First-principles data

[rev-vdW-DF2//r2SCAN+rVV10] bulk MgO (space group Fm-3m), etch reaction MgO(s) + 2 HCl(g) + 2 CH3CN(g) → MgCl2(CH3CN)2(g) + H2O(g) (remark: only r2SCAN+rVV10 has a lab check's verdict): overall reaction energy, normalized per atom removed = -0.49 eV